Computed values

At the transition-state theory on rev-vdW-DF2//r2SCAN+rVV10 level, the reaction O-H* + MoO2Cl2 → O-MoO2Cl* + HCl at a full inhibitor layer of pyridine (bound by pyridine → C5H4N* + H*; 2.0 per nm²), less one molecule per cell, on amorphous MoO3 surface bearing 4.1 OH groups per square nanometer, a model of the native oxide on Mo metal (1.46 nm² cell, gas at 10 Pa) (remark: not checked against measurements; a lower path may exist; from a constrained structure, not a true saddle; one patch of a glass that a learned potential made; the constraint may raise the top; with estimated vibrations) shows a log10 of the reaction probability at 400 °C of -5.8.

According to transition-state theory on rev-vdW-DF2//r2SCAN+rVV10, the reaction MoO2Cl2 → MoO2Cl* + Cl* at a full inhibitor layer of butylphosphonic acid (bound by BuPO3H2 → PC4H10O3* + H*; 3.8 per nm²), less one molecule per cell, on bare C54-TiSi2(001) slab (1.57 nm² cell, gas at 10 Pa) (remark: not checked against measurements; from a constrained structure, not a true saddle; no saddle was found; the slab has a lower form; with estimated vibrations) has a log10 of the reaction probability at 400 °C of 0.0.

At the transition-state theory on HSE06-D3(BJ)//r2SCAN+rVV10 level, the reaction O-H* + Cu(dmap)2 → O-Cu(dmap)* + Hdmap (Cu(dmap)2 = bis(1-dimethylamino-2-propoxo)copper) on amorphous SiO2 with 4.1 OH/nm² (1.45 nm² cell, gas at 10 Pa) (remark: r2SCAN+rVV10 missed its lab check on sticking probabilities; no saddle was found; one patch of a glass that a learned potential made; the slab has a lower form) shows a log10 of the reaction probability at 250 °C of 0.0.

According to transition-state theory on r2SCAN+rVV10, the reaction MoO2Cl2 → MoO2Cl* + Cl* at a full inhibitor layer of aniline (bound by aniline → C6H6N* + ½ H2; 4.0 per nm²), less one molecule per cell, on Ru(0001)-(2×2)-O (0.25 ML, hcp sites) (1.76 nm² cell, gas at 10 Pa) (remark: not checked against measurements; an upper limit; with estimated vibrations) has a log10 of the reaction probability at 400 °C of 0.0.

According to transition-state theory on optB88-vdW//r2SCAN+rVV10, the reaction Ru(EtCp)(NC4H4) → C11H12NRu* + H* (by C-H scission, on the surface's metal atoms; Ru(EtCp)(NC4H4) = (ethylcyclopentadienyl)(pyrrolyl)ruthenium) at a full inhibitor layer of butanethiol (bound by BuSH → C4H9S* + ½ H2; 5.6 per nm²) on pristine TiN(100) (1.78 nm² cell, gas at 10 Pa) (remark: not checked against measurements; a structure isn't fully relaxed; from a constrained structure, not a true saddle; the inhibitors move aside, over an unknown barrier; the reference layer relaxed to a lower form; with estimated vibrations) has a log10 of the reaction probability at 250 °C of -59.9.

According to transition-state theory on optB88-vdW//r2SCAN+rVV10, the reaction MoO2(acac)2 → C10H13MoO6* + H* (by C-H scission, on the surface's metal atoms; MoO2(acac)2 = bis(acetylacetonato)dioxomolybdenum) on uncovered cubic TaN(100) in a distorted form (1.54 nm² cell, gas at 10 Pa) (remark: r2SCAN+rVV10 missed its lab check on sticking probabilities; a structure isn't fully relaxed; crowded by its periodic images; its electronic state is in doubt; other bonds change too; the ideal slab's distortion is peculiar to this cell) has a log10 of the reaction probability at 250 °C of 0.0.

At the transition-state theory on optB88-vdW//r2SCAN+rVV10 level, the reaction [C3H9O3Si]* + MoCl5 → Cl* + [C3H9O3Si]MoCl4* at a full inhibitor layer of trimethoxy(propyl)silane (bound by Si(nPr)(OMe)3 → SiC6H15O3* + ½ H2; 1.4 per nm²), less one molecule per cell, on pristine Co(0001) (1.47 nm² cell, gas at 10 Pa) (remark: not checked against measurements; a higher saddle may lie on the way; an upper limit; with estimated vibrations) shows a log10 of the reaction probability at 400 °C of 0.0.

According to transition-state theory on rev-vdW-DF2//r2SCAN+rVV10, the reaction [C4H9S]* + MoCl5 → Cl* + [C4H9S]MoCl4 at a full inhibitor layer of butanethiol (bound by BuSH → C4H9S* + ½ H2; 6.5 per nm²) on pristine NiAl(110) (0.92 nm² cell, gas at 10 Pa) (remark: not checked against measurements; an inhibitor lifts off the surface, over an unknown barrier; from a constrained structure, not a true saddle; includes a rearrangement of the surface; the top is only an upper limit; the top may be a constrained point on the way into the layer; with estimated vibrations) has a log10 of the reaction probability at 400 °C of -15.2.

At the transition-state theory on r2SCAN+rVV10 level, the reaction MoF6 → MoF6* (between the inhibitors) at a full inhibitor layer of trimethoxy(propyl)silane (bound by Si(nPr)(OMe)3 → SiC5H13O2* + CH2O* + ½ H2; 2.0 per nm²) on pristine Mo(110) (1.54 nm² cell, gas at 10 Pa) (remark: not checked against measurements; from a constrained structure, not a true saddle; the top may be a constrained point on the way into the layer; with estimated vibrations) shows a log10 of the reaction probability at 400 °C of 0.0.

According to transition-state theory on rev-vdW-DF2//r2SCAN+rVV10, the reaction [C6H5O3P]H* + Hf(NMe2)4 → [C6H5O3P]Hf(NMe2)3* + HNMe2 (Hf(NMe2)4 = tetrakis(dimethylamido)hafnium) at a full inhibitor layer of phenylphosphonic acid (bound by PhPO3H2 + OH* → PC6H5O3* + H* + H2O; 3.3 per nm²), less one molecule per cell, on amorphous HfO2 with 6.7 OH/nm² (1.19 nm² cell, gas at 10 Pa) (remark: not checked against measurements; an upper limit; one patch of a glass that a learned potential made; the reference layer relaxed to a lower form; with estimated vibrations) has a log10 of the reaction probability at 250 °C of 0.0.

At the transition-state theory on r2SCAN+rVV10 level, the reaction MoOCl4 → MoOCl3* + Cl* on pristine Rh(111) (0.99 nm² cell, gas at 10 Pa) (remark: this method missed its lab check on sticking probabilities; a lower, reacted state exists; an upper limit; no saddle was found; r2SCAN+rVV10's magnetism here may be an artefact) shows a log10 of the reaction probability at 250 °C of 0.0.

According to transition-state theory on HSE06-D3(BJ)//r2SCAN+rVV10, the reaction Mo(PhEt)2 → Mo(PhEt)* + PhEt (Mo(PhEt)2 = bis(ethylbenzene)molybdenum) on SiC (4H polytype, (0001) surface, one H bound to each top Si) (0.98 nm² cell, gas at 10 Pa) (remark: r2SCAN+rVV10 missed its lab check on sticking probabilities; a lower path may exist; a structure isn't fully relaxed; on the hexagonally stacked one of this polytype's two terraces) has a log10 of the reaction probability at 250 °C of -17.3.

At the transition-state theory on optB88-vdW//r2SCAN+rVV10 level, the reaction Ru(PhEt)* + H2 → Ru(H2)* + PhEt (with the co-reactant's H-H bond parted) on AlN(0001), with NH2 on three in four of the top Al atoms and NH3 on the rest, carrying the product of Ru(PhEt)(Et-chd) → Ru(PhEt)* + Et-chd (1.00 nm² cell, gas at 10 Pa) (remark: not checked against measurements; a higher saddle may lie on the way; a lower path may exist; the polar slab has an unscreened field; the precursor's own reaction is doubtful) shows a log10 of the reaction probability at 250 °C of -8.4.

According to transition-state theory on HSE06-D3(BJ)//r2SCAN+rVV10, the reaction [C6H6N]* + MoCl5 → Cl* + [C6H6N]MoCl4 at a full inhibitor layer of aniline (bound by aniline + OH* → C6H6N* + H2O; 4.9 per nm²), less one molecule per cell, on hydroxylated (0001) surface of wurtzite ZnO with 5.6 bridging OH groups per nm² (1.44 nm² cell, gas at 10 Pa) (remark: not checked against measurements; from a constrained structure, not a true saddle; the polar slab has an unscreened field; the reference layer relaxed to a lower form; with estimated vibrations) has a log10 of the reaction probability at 400 °C of -6.0.

According to transition-state theory on optB88-vdW//r2SCAN+rVV10, the reaction [C4H9S]* + MoCl5 → Cl* + [C4H9S]MoCl4 at a full inhibitor layer of butanethiol (bound by BuSH → C4H9S* + H*; 3.6 per nm²) on clean CoSi2(111) terminated by a Si-Co-Si trilayer (1.10 nm² cell, gas at 10 Pa) (remark: not checked against measurements; each molecule is taken to wait as the bound ion; with estimated vibrations) has a log10 of the reaction probability at 400 °C of -7.5.

At the transition-state theory on rev-vdW-DF2//r2SCAN+rVV10 level, the reaction Hf(MeCp)2Me2 → C14H19Hf* + H* (by C-H scission; Hf(MeCp)2Me2 = dimethylbis(methylcyclopentadienyl)hafnium) at a full inhibitor layer of acetic acid (bound by AcOH → C2H3O2* + ½ H2; 7.4 per nm²), less one molecule per cell, on bare W(110) (1.48 nm² cell, gas at 10 Pa) (remark: not checked against measurements; with estimated vibrations) shows a log10 of the reaction probability at 250 °C of -26.8.

According to transition-state theory on HSE06-D3(BJ)//r2SCAN+rVV10, the reaction Mo(CO)2(NO)* + H2 → Mo(CO)(NO)(H2)* + CO on amorphous WO3 with 4.1 OH per nm² (a model of tungsten's native oxide), carrying the product of O-H* + Mo(MeCp)(CO)2(NO) → O-Mo(CO)2(NO)* + MeCpH (1.46 nm² cell, gas at 10 Pa) (remark: not checked against measurements; an approximate top, which may be no true saddle; one patch of a glass that a learned potential made; the precursor's own reaction is doubtful) has a log10 of the reaction probability at 250 °C of -11.9.

At the transition-state theory on rev-vdW-DF2//r2SCAN+rVV10 level, the reaction O-H* + MoF6 → O-MoF5* + HF at a full inhibitor layer of acetic acid (bound by AcOH + OH* → C2H3O2* + H2O; 5.4 per nm²) on amorphous Al2O3 with 7.2 OH/nm² (1.11 nm² cell, gas at 10 Pa) (remark: not checked against measurements; from a constrained structure, not a true saddle; its electronic state is in doubt; one patch of a glass that a learned potential made; the constraint may raise the top; the inhibitors move aside, over an unknown barrier; the reference layer relaxed to a lower form; the slab has a lower form; the true top may be higher; with estimated vibrations) shows a log10 of the reaction probability at 400 °C of -24.8.

According to transition-state theory on r2SCAN+rVV10, the reaction [C5H7O2]* + Ru(cymene)(chd) → [C5H7O2]Ru(cymene)* + chd (Ru(cymene)(chd) = (1,3-cyclohexadiene)(p-cymene)ruthenium) at a full inhibitor layer of acetylacetone (enol) (bound by Hacac + NH2* → C5H7O2* + NH3; 3.4 per nm²) on amorphous Si3N4 film surface with NH2 and NH site densities of 4.3 and 4.3 nm⁻², respectively (1.16 nm² cell, gas at 10 Pa) (remark: not checked against measurements; its edge-sharing tetrahedra may be unusually reactive; no saddle was found; one patch of a glass that a learned potential made; the products lie above the transition state; the slab has a lower form; with estimated vibrations) has a log10 of the reaction probability at 250 °C of -23.1.

At the transition-state theory on r2SCAN+rVV10 level, the reaction MoOCl(μ-O)* + H2 → MoHO(μ-O)* + HCl on Si(100)-(2×1), with one H on each dimer atom, carrying the product of Si-H* + MoO2Cl2 → Si-MoO2Cl* + HCl (with one of its O inserted into a bond of the surface) (1.18 nm² cell, gas at 10 Pa) (remark: not checked against measurements; a barrierless path may exist; a lower path may exist; a spin crossing wasn't calculated; a structure isn't fully relaxed; the precursor's own reaction is doubtful) shows a log10 of the reaction probability at 250 °C of -14.3.

At the transition-state theory on rev-vdW-DF2//r2SCAN+rVV10 level, the reaction MoO2Cl2 → MoO2Cl* + Cl* on pristine Cu(110) (1.08 nm² cell, gas at 10 Pa) (remark: this method missed its lab check on sticking probabilities; an upper limit; no saddle was found) shows a log10 of the reaction probability at 250 °C of 0.0.